First-principles data

| Crystal | Symmetry | Method | Result |
|---|---|---|---|
| Ni3Ir2Cu | Fddd | r²SCAN | mean Bader charge (Ni) 0.20 e; mean Bader charge (Ir) -0.41 e; mean Bader charge (Cu) 0.22 e |
| Pb3Po2I2 | C2/m | r2SCAN+rVV10 | mean Bader charge (Pb) 0.74 e; mean Bader charge (Po) -0.58 e; mean Bader charge (I) -0.53 e |
| Ge₂LaMn₃ | P6₃/mmc | r²SCAN | mean Bader charge (La) 1.49 e; mean Bader charge (Mn) 0.34 e; mean Bader charge (Ge) -1.26 e |
| FeTa₅W₄ | P4/mmm | r²SCAN | mean Bader charge (Ta) 0.72 e; mean Bader charge (W) -0.71 e; mean Bader charge (Fe) -0.74 e |
| AgLi₃S₂ | Ibam | r²SCAN | mean Bader charge (Li) 0.89 e; mean Bader charge (Ag) 0.21 e; mean Bader charge (S) -1.44 e |
| ScMg2Zr | P4mm | r²SCAN | mean Bader charge (Sc) 1.04 e; mean Bader charge (Mg) 0.04 e; mean Bader charge (Zr) -1.12 e |
| B₂O₆ScY | R3̄ | r²SCAN | mean Bader charge (Y) 2.34 e; mean Bader charge (Sc) 2.19 e; mean Bader charge (B) 2.42 e; mean Bader charge (O) -1.56 e |
| As₄Cu₈Sr | I4/m | r²SCAN | mean Bader charge (Sr) 1.47 e; mean Bader charge (Cu) 0.18 e; mean Bader charge (As) -0.72 e |
| ReSi₂Zr | Pbam | r²SCAN | mean Bader charge (Zr) 1.57 e; mean Bader charge (Re) -0.85 e; mean Bader charge (Si) -0.36 e |
| ordered K₁.₅Li₀.₅USe₃ | C2/m | r2SCAN+rVV10 | mean Bader charge (K) 0.80 e; mean Bader charge (Li) 0.92 e; mean Bader charge (U) 1.98 e; mean Bader charge (Se) -1.21 e |
| Tl2CaBr4 | Pbam | r2SCAN+rVV10 | mean Bader charge (Tl) 0.69 e; mean Bader charge (Ca) 1.56 e; mean Bader charge (Br) -0.74 e |
| Sc₃Si₃Zr₂ | P6₃/mcm | r²SCAN | mean Bader charge (Sc) 1.37 e; mean Bader charge (Zr) 1.19 e; mean Bader charge (Si) -2.07 e |
| ordered Ga₀.₂Al₀.₈ | I4/mmm | r²SCAN | mean Bader charge (Ga) -0.59 e; mean Bader charge (Al) 0.15 e |
| C14 Laves phase DyOs₂ | - | r²SCAN | mean Bader charge (Dy) 1.56 e; mean Bader charge (Os) -0.78 e |
| La₃RhRu | P2₁/c | r²SCAN | mean Bader charge (La) 1.07 e; mean Bader charge (Ru) -1.52 e; mean Bader charge (Rh) -1.70 e |
| Cu₂Pd | I4/mmm | r²SCAN | mean Bader charge (Pd) -0.30 e; mean Bader charge (Cu) 0.15 e |
| AlB₄Nb | Immm | r²SCAN | mean Bader charge (Nb) 1.32 e; mean Bader charge (Al) 2.31 e; mean Bader charge (B) -0.91 e |
| In₂S₄Sn | Cmcm | r²SCAN | mean Bader charge (In) 1.43 e; mean Bader charge (Sn) 1.15 e; mean Bader charge (S) -1.00 e |
| Fe2ZrSi | Fm-3m | r²SCAN | mean Bader charge (Fe) -0.51 e; mean Bader charge (Zr) 1.41 e; mean Bader charge (Si) -0.39 e |
| VCrC | P3m1 | r²SCAN | mean Bader charge (V) 1.05 e; mean Bader charge (Cr) 0.59 e; mean Bader charge (C) -1.64 e |
| Cu₃Ni₃Pt₂ | Pmmm | r²SCAN | mean Bader charge (Ni) 0.22 e; mean Bader charge (Pt) -0.69 e; mean Bader charge (Cu) 0.24 e |
| FeTa₁₄W | Cmmm | r²SCAN | mean Bader charge (Ta) 0.12 e; mean Bader charge (W) -0.97 e; mean Bader charge (Fe) -0.65 e |
| Mn3FeP2 | Pmc21 | r²SCAN | mean Bader charge (Mn) 0.69 e; mean Bader charge (Fe) 0.25 e; mean Bader charge (P) -1.16 e |
| AgGaIn₂ | Amm2 | r²SCAN | mean Bader charge (Ag) -0.46 e; mean Bader charge (In) 0.31 e; mean Bader charge (Ga) -0.16 e |
| BaMnSe₄Si | P2₁/m | r2SCAN+rVV10 | mean Bader charge (Ba) 1.49 e; mean Bader charge (Mn) 1.18 e; mean Bader charge (Si) 2.24 e; mean Bader charge (Se) -1.23 e |
| CsGa₂O₁₆P₅ | Pc | r²SCAN | mean Bader charge (Cs) 0.93 e; mean Bader charge (Ga) 2.15 e; mean Bader charge (P) 3.89 e; mean Bader charge (O) -1.54 e |
| Sr2ScGaO5 | Cmc21 | r²SCAN | mean Bader charge (Sr) 1.59 e; mean Bader charge (Sc) 2.03 e; mean Bader charge (Ga) 1.85 e; mean Bader charge (O) -1.41 e |
| Ge₂Mn₃Ni₇ | I4/mmm | r²SCAN | mean Bader charge (Mn) 0.70 e; mean Bader charge (Ni) -0.25 e; mean Bader charge (Ge) -0.16 e |
| UCr2Al20 | Fd-3m | r²SCAN | mean Bader charge (U) 0.88 e; mean Bader charge (Cr) -1.63 e; mean Bader charge (Al) 0.12 e |
| LiMnGe2O6 | C2/c | r2SCAN+U | mean Bader charge (Li) 0.92 e; mean Bader charge (Mn) 1.89 e; mean Bader charge (Ge) 2.51 e; mean Bader charge (O) -1.30 e |
| pre-perovskite lead titanate | - | r²SCAN | mean Bader charge (Pb) 1.39 e; mean Bader charge (Ti) 2.29 e; mean Bader charge (O) -1.23 e |
| HPaTe₂ | R3m | r2SCAN+rVV10 | mean Bader charge (Pa) 1.89 e; mean Bader charge (H) -0.54 e; mean Bader charge (Te) -0.68 e |